GW (G0W0 from PBEsol) run on orthorhombic perovskite YLaO3, -1.2% biaxial strain in the (001) plane finished: calculated E_g (direct) = 7.422 eV
Stillinger-Weber (force field) run on Zn2Cd3Se2Te3 (No. 160), -1.5% biaxial strain in the (0001) plane finished: strain energy per atom = 3.824 meV/atom, average in-plane stress (tensile positive) = -1.406 GPa
DFT-r2SCAN run on HgTl2PbCl4 (C2/m) finished: calculated E_g (direct) = 2.851 eV
DFT-PBEsol run on Mo6Nb4TiZr (No. 12) finished: average volume per atom = 16.4 Å3/atom
DFT-r2SCAN run on L-Mg2NF, at 20 GPa finished: (V − V_0)/V_0 = -13.49 %
AM05 run on InB3P2Sb2 (No. 115) finished: E_f = 0.23 eV/atom
M06-SX run on TlScF6 (R-3), +2.4% uniaxial strain along [0001] finished: calculated band-gap energy = 6.73 eV
GFN1-xTB (tight binding) run on Si3C (No. 164), +1% uniaxial strain along [11-20] finished: density of states N(E) averaged over approximately E_F ± 0.2 eV = 0.141 states/eV per atom, strain energy per atom = 0.719 meV/atom, applied uniaxial stress (σ > 0 for tension) = 1.521 GPa
MS1 run on Nb2Mg2S7 (No. 12) finished: harmonic mean of the directional hole effective masses = 0.936 m0
PET-MAD-S 1.6 (machine-learned potential) run on AlGa2AsSb2 (No. 156) (remark: without LO-TO splitting) finished: highest phonon wavenumber at q = 0 (without LO–TO splitting) = 358 cm-1
HSE12s run on GaAlSe5 (No. 82), at 2 GPa finished: calculated E_g (direct) = 2.496 eV
DFT-PBEsol run on RbCsIn2Se4 (P-6m2), on the lattice of RbCsSc2Se4 finished: lowest zone-center optical phonon frequency (negative if imaginary) = 33.80 cm-1, relative permittivity ε_r (electronic contribution, averaged over directions) = 6.998, zero-frequency electronic refractive index (directional average) = 2.645
SevenNet-0 (machine-learned potential) run on HgCdMg2Te4 (No. 82) finished: average volume per atom = 35.6 Å3/atom
DFT-r2SCAN run on LiSrSb (P4/nmm) (remark: doubtful) finished: electron effective mass = 0.21 m0
DFT-HSE06 run on CsCl-type InPd, -1.6% uniaxial strain along [110] finished: calculated band-gap energy = 0.00 eV [observed: unstrained InPd (B2, Pm-3m): band gap = 0 eV (a metal, no gap)]
PET-OMat-S (machine-learned potential) run on Al2AgPt2Zr3Mg (No. 38) finished: E_f = -0.69 eV/atom